Calculations on monoclinic Ba2ZnO3 [C2/c, #15] with r²SCAN yield a formation energy per atom of -2.5 eV/atom. With rev-vdW-DF2, we obtain for orthorhombic BaIn [Cmcm, #63] a formation energy per atom of -0.4 eV/atom. Calculations on AgCu3V4O12 [Im-3] with r2SCAN+U yield a formation energy per atom of -1.7 eV/atom. With r2SCAN0, we obtain for Na2O2 [P-62m] a formation energy per atom of -1.2 eV/atom. When it is measured, the formation enthalpy is -513.2 kJ/mol, or -1.33 eV/atom (hexagonal, 298 K). With r²SCAN, we obtain for orthorhombic Ti2Zn2Al [Cmmm, #65] a formation energy per atom of -0.3 eV/atom. With r²SCAN, we obtain for triclinic Li3Mn2(P2O7)2 [P1, #1] a formation energy per atom of -2.4 eV/atom. Calculations on Ag2HgSnTe3S [Cm] with r2SCAN+rVV10 yield a formation energy per atom of -0.2 eV/atom. Calculations on Li5Ni5Sn2O12 [C2] with r2SCAN+U yield a formation energy per atom of -1.7 eV/atom. With r2SCAN+rVV10, we obtain for rhombohedral Na3NdBr6 [R-3, #148] a formation energy per atom of -1.9 eV/atom. Calculations on tetragonal CdZnSe2 [P-4m2, #115] with r2SCAN+rVV10 yield a formation energy per atom of -0.8 eV/atom. With r2SCAN+rVV10, we obtain for orthorhombic Ta13W3 [Amm2, #38] a formation energy per atom of 0.0 eV/atom. Calculations on orthorhombic Y3GaS6 [Cmc21, #36] with r2SCAN+rVV10 yield a formation energy per atom of -2.0 eV/atom.